According to r2SCAN, Sr3Ge2O7 (I4/mmm) has a density of 5.93 g/cm³, an energy above competing phases of 76 meV/atom and a cohesive energy of 5.33 eV/atom.